DFT results

| compound | system | method | remark | result |
|---|---|---|---|---|
| amorphous InGaZnO₄ cooled from the melt at 3 K/ps | O atom (of a hydroxyl; neighbours Ga at 1.96 Å (which has 5 O), In at 2.40 Å (6 O), In at 2.53 Å (4 O), In at 2.57 Å (6 O); H at 1.026 Å; 1.03 Å from the defect) at interstitial H (charge -1; as a hydroxyl; nearest metals In at 2.3 Å, Ga at 2.5 Å, In at 2.5 Å, Ga at 2.8 Å and Zn at 3.0 Å) | LAK ΔSCF on r2SCAN geometries | a learned potential made the glass; metals trap two of the electrons, and in HSE06 such forms are almost never as stable as charge +1; without the cell's charged background, about 0.2 eV higher per unit of positive charge | O 1s chemical shift in binding energy, referenced to the average of all O sites in the defect-free film 0.82 eV |
| Br-transfer step from adsorbed SiBr₄ to the Mo(111) surface, SiBr₄* → SiBr₃* + Br* | - | rev-vdW-DF2 | this method missed its lab check; it probably has a faster way to split; no saddle, as the path falls straight to the products; a reactant or product has no intact minimum; further bonds break past the saddle | energy of the highest point on the proposed path relative to the gas-phase reactant -4.06 eV |
| amorphous oxide of Ga and Zn in the atomic ratio 2:1 | Ga atom (bonded to 4 O; 3.48 Å from the defect) at an O vacancy (charge +2; the missing O was bonded to 3 Ga; nearest metals Ga at 2.0 Å, Ga at 2.2 Å, Ga at 2.4 Å, Zn at 3.1 Å and Ga at 3.1 Å) | DFT-r2SCAN | such values missed their lab check; a learned potential made the glass | ⁷¹Ga quadrupole coupling constant (C_Q) 16.8 MHz; electric field gradient asymmetry parameter 0.41 |
| amorphous Al2O3 with 7.2 OH per nm² | reaction O-H* + GeH4 → O-GeH3* + H2, 1.11 nm² cell, gas at 10 Pa | transition-state theory on ωB97M-V//r2SCAN+rVV10 | r2SCAN+rVV10 missed its lab check on sticking probabilities; a higher saddle may lie on the way; a lower path may exist; includes a surface proton's move; one patch of a glass that a learned potential made; other bonds change too; the slab has a lower form | Arrhenius activation energy of the surface reaction starting from the adsorbed state at 250 °C 1.82 eV; lg(k/s⁻¹) for the reaction starting from the adsorbed state, 250 °C -6.7 |